Computed values

Crystal	Symmetry	System	Functional	Spin-up minus spin-down electron count in the atom's Voronoi cell [electrons]
monoclinic HfO₂	P2₁/c	complex of Sc incorporated on the Hf sublattice and a Cu interstitial defect, charge +1, spin 1/2, about C1 symmetry, nucleus: Sc with 7 O at 2.05 to 2.33 Å and 1 Cu at 2.51 Å, part of the defect, 2.51 Å from the atom with the most spin	r2SCAN on HSE06 geometries	-0.005